Formula  Case  Theory  Remark  Result
clean (100) surface of silicon with p(2×2) ordering of buckled dimers  Xe atom (no bond to the surface) of reacted XeF2 (split into Xe (with no bond to the surface) and 2 × F (on Si)), adsorbed at an areal density of 0.85/nm²  r2SCAN on r2SCAN+rVV10 geometries  other products may be lower  Bader charge on Xe in the ground state 0.04 e; QTAIM charge of Xe in the presence of the core hole, including the hole's charge 0.92 e; Bader electrons gained by the adsorbate upon core-hole creation (overestimates the charge transfer) 0.12
OSG network (SiCOH) of composition Si30C10O55H30 with a third as many CH3 groups as silicon atoms  one Xe atom, most stable site in a single supercell, center 2.61 Å from the nearest unperturbed host atom, shortest guest–host distance d(Xe–H) = 2.98 Å, static  r2SCAN+rVV10  the glass is a bond-switching model  q_Bader(Xe) 0.03 e; largest shift in position of a host atom 0.45 angstrom; deformation energy of the glass 0.04 eV
amorphous SiO2 network averaging 1/6 OH group per Si atom (model stoichiometry Si36O75H6)  one Xe atom, in the transition state at the diffusion bottleneck of one model cell, within a ring of 9 silicon and 9 oxygen atoms, centred 0.57 Å from the nearest atom of the undistorted glass, with a closest contact of 2.67 Å between Xe and H  r2SCAN+rVV10  the glass is a bond-switching model  q_Bader(Xe) 0.07 e; largest shift in position of a host atom 2.21 angstrom; deformation energy of the glass 1.97 eV; residual strain energy E_strain after removing the gas 0.13 eV
bare W(110) surface  Xe atom (bonded to W of the surface) of reacted XeF2 (split into Xe (on W) and 2 × F (on W)), adsorbed at an areal density of 0.88/nm²  r2SCAN on r2SCAN+rVV10 geometries  other products may be lower  Bader charge on Xe in the ground state 0.01 e; QTAIM charge of Xe in the presence of the core hole, including the hole's charge 0.80 e; Bader electrons gained by the adsorbate upon core-hole creation (overestimates the charge transfer) 0.26
methyl-terminated OSG (SiCOH) with Me/Si ≈ 0.67 (Si27C18O45H54 cell)  one Xe atom, single-cell bottleneck, center-to-nearest-atom distance 1.74 Å in the pristine glass, closest approach 2.88 Å between Xe and H, evaluated at the transition state  r2SCAN+rVV10  the glass is a bond-switching model; the top is approximate, as no saddle converged  q_Bader(Xe) 0.03 e; largest shift in position of a host atom 1.63 angstrom; deformation energy of the glass 0.30 eV
a-SiO2 after densification  one Xe atom, transition state with closest guest–host pair Xe···O at 2.73 Å, in one cell's bottleneck, bounded by a ring of 7 Si plus 7 O and centred 1.89 Å from the nearest atom of the glass without the guest  r2SCAN+rVV10  the glass is a bond-switching model  q_Bader(Xe) 0.06 e; largest shift in position of a host atom 0.88 angstrom; deformation energy of the glass 2.17 eV
amorphous SiOCN with 11% H (modelled as Si40O40N18C10H14)  one Xe atom, at one cell's bottleneck, in a ring of 9 Si, 2 C, 4 N and 3 O atoms, centred 1.67 Å from the nearest atom of the undisturbed glass, closest contact Xe to H 2.48 Å, at the transition state  r2SCAN+rVV10  the glass is a bond-switching model  q_Bader(Xe) 0.07 e; largest shift in position of a host atom 1.80 angstrom; deformation energy of the glass 1.25 eV
organosilicate glass (SiCOH) with 25% of its bridges as Si-CH2-Si (Si32C16O48H32 model)  one Xe atom, saddle point at one cell's bottleneck, ring of 12 Si + 3 C + 9 O, center 1.57 Å from the closest atom of the pristine glass, closest contact d(Xe–H) = 2.62 Å  r2SCAN+rVV10  the glass is a bond-switching model  q_Bader(Xe) 0.04 e; largest shift in position of a host atom 1.17 angstrom; deformation energy of the glass 0.52 eV
a-C:H with a hydrogen content of 36 at.% (simulation cell C96H54)  one Xe atom, most stable site in a single supercell, center 2.62 Å from the nearest unperturbed host atom, shortest guest–host distance d(Xe–H) = 2.72 Å, static  r2SCAN+rVV10  the glass is a bond-switching model  q_Bader(Xe) 0.03 e; largest shift in position of a host atom 0.12 angstrom; deformation energy of the glass 0.03 eV
borophosphosilicate glass with three B and two P to 14 Si (modelled as Si28B6P4O75)  one Xe atom, at one cell's lowest site, centred 2.95 Å from the nearest atom of the undisturbed glass, closest contact Xe to O 3.20 Å, at rest  r2SCAN+rVV10  the glass is a bond-switching model  q_Bader(Xe) 0.05 e; largest shift in position of a host atom 0.26 angstrom; deformation energy of the glass 0.08 eV
Ir(111)-(2×2)-O (θ = 1/4, fcc sites)  Xe atom (bonded to Ir of the surface) of reacted XeF2 (split into Xe (on Ir) and 2 × F (on Ir)), adsorbed at an areal density of 0.98/nm²  r2SCAN on r2SCAN+rVV10 geometries  other products may be lower  Bader charge on Xe in the ground state 0.12 e; QTAIM charge of Xe in the presence of the core hole, including the hole's charge 0.86 e; Bader electrons gained by the adsorbate upon core-hole creation (overestimates the charge transfer) 0.32
Si4O5N2 (amorphous)  one Xe atom, most stable site in a single supercell, center 2.83 Å from the nearest unperturbed host atom, shortest guest–host distance d(Xe–O) = 3.00 Å, static  r2SCAN+rVV10  a learned potential made the glass  q_Bader(Xe) 0.05 e; largest shift in position of a host atom 0.20 angstrom; deformation energy of the glass 0.19 eV
hydrogenated amorphous silicon nitride (SiN:H) with 20% H (modelled as Si44N62H26)  one Xe atom, at one cell's bottleneck, in a ring of 7 Si and 7 N atoms, centred 1.38 Å from the nearest atom of the undisturbed glass, closest contact Xe to H 2.28 Å, at the transition state  r2SCAN+rVV10  the glass is a bond-switching model; bonds of the glass change  q_Bader(Xe) 0.05 e; largest shift in position of a host atom 2.50 angstrom; deformation energy of the glass 3.25 eV
amorphous BN with sp² bonding  one Xe atom, TS geometry, diffusion bottleneck of a single cell, ring with 8 B and 8 N, center 2.44 Å from the nearest atom of the guest-free host, shortest contact d(Xe–B) = 2.63 Å  r2SCAN+rVV10  the glass is a bond-switching model  q_Bader(Xe) 0.07 e; largest shift in position of a host atom 0.30 angstrom; deformation energy of the glass 0.79 eV
amorphous Si42C10O64 cell representing H-free SiOC with 9 at.% C  one Xe atom, transition state with closest guest–host pair Xe···O at 2.73 Å, in one cell's bottleneck, bounded by a ring of 9 Si plus 9 O and centred 2.46 Å from the nearest atom of the glass without the guest  r2SCAN+rVV10  the glass is a bond-switching model  q_Bader(Xe) 0.06 e; largest shift in position of a host atom 0.46 angstrom; deformation energy of the glass 0.65 eV
O-terminated TiN(111) (1 ML of O on the sites of the next N layer, with H on one third of the O atoms)  Xe atom (no bond to the surface) of reacted XeF2 (split into Xe (with no bond to the surface) and 2 × F (on Ti)), adsorbed at an areal density of 1.08/nm²  r2SCAN on r2SCAN+rVV10 geometries  an idealized termination; other products may be lower  Bader charge on Xe in the ground state 0.03 e
amorphous phosphosilicate with a 1:8 phosphorus-to-silicon atom ratio (represented by Si32P4O74)  one Xe atom, single-cell bottleneck, center-to-nearest-atom distance 2.83 Å in the pristine glass, closest approach 3.06 Å between Xe and O, evaluated at the transition state  r2SCAN+rVV10  the glass is a bond-switching model; bonds of the glass change; the gas only turns or shifts at the saddle; counted from a lower form of the glass  q_Bader(Xe) 0.06 e; largest shift in position of a host atom 1.53 angstrom; deformation energy of the glass 1.43 eV